Simulation summary

2H delafossite GaCuO2
functional: PBEsol
highest Γ-point phonon frequency of the simulation cell: 748.8 cm⁻¹

Ga2MnO4 (I-4)
functional: r2SCAN
highest Γ-point phonon frequency of the simulation cell: 724.0 cm⁻¹

HfMgO3 (R3c)
functional: PBEsol
highest Γ-point phonon frequency of the simulation cell: 749.2 cm⁻¹

Cd4PtCu (P4/mmm)
functional: PET-OMAD-S (machine-learned potential)
highest Γ-point phonon frequency of the simulation cell: 171.9 cm⁻¹
energy of mixing ΔE_mix (reference states: PtCd2 and CuCd2, both in space group Fm-3m): 5.428 meV atom⁻¹

Cu2TaNbO6 (C2/m)
functional: HSE06
highest Γ-point phonon frequency of the simulation cell: 938.6 cm⁻¹
energy of mixing ΔE_mix (reference states: CuNbO3 and CuTaO3, both in space group C2/m): 3.175 meV atom⁻¹

Zr2SrBaO6 (R3)
functional: r2SCAN+D3(BJ)
highest Γ-point phonon frequency of the simulation cell: 667.3 cm⁻¹
energy of mixing ΔE_mix (reference states: SrZrO3 and BaZrO3, both in space group R-3): 0.296 meV atom⁻¹

MoSe2 (Pa-3)
functional: SevenNet-l3i5 (machine-learned potential)
highest Γ-point phonon frequency of the simulation cell: 209.1 cm⁻¹

Tl2SBr3Cl3 (Fmm2)
functional: PBEsol
highest Γ-point phonon frequency of the simulation cell: 327.2 cm⁻¹